Computed values

Task: estimate the vdW-DF-C09 result for a (112̄0) slab of Cu1 S2 (R3̄m) (12.7 Å film).
Answer: N(E) within ~0.2 eV of E_F 0.462 states/eV per atom

Q: What does r2SCAN meta-GGA give for a (101) slab of Gd1 Pd1 Sb2 (P4/nmm) (8.0 Å film)?
A: The N(E) within ~0.2 eV of E_F is 0.576 states/eV per atom, the spin polarization P close to the Fermi level is -1.67 % and the maximum atom-resolved spin moment is 6.825 Bohr magnetons.

Task: estimate the HSE06 hybrid DFT result for the (100) surface of IrPt3 (P4/nmm) (6.9 Å film).
Answer: N(E) within ~0.2 eV of E_F 0.984 states/eV per atom

Task: estimate the DFT (PBEsol) result for a (10-10) film of MgLaCu2 (about 8 Å thick).
Answer: N(E) within ~0.2 eV of E_F 0.727 states/eV per atom

Task: estimate the r2SCAN+SOC result for the (001) surface of Mo (Pm-3n) (3.1 Å film).
Answer: N(E) within ~0.2 eV of E_F 0.915 states/eV per atom

Q: What does DFT (PBEsol) give for a (101̄0) slab of Al3 Mn1 Si2 Zr3 (P6̄2m) (17.0 Å film)?
A: The N(E) within ~0.2 eV of E_F is 0.525 states/eV per atom.

Q: What does r2SCAN meta-GGA give for Au1 Cu8 (I4/mmm)?
A: The N(E) within ~0.2 eV of E_F is 0.284 states/eV per atom.

Q: What does r2SCAN-L give for a freestanding sheet of Pd1 S1 Se1 (P3m1) (2 layers)?
A: The N(E) within ~0.2 eV of E_F is 0.316 states/eV per atom.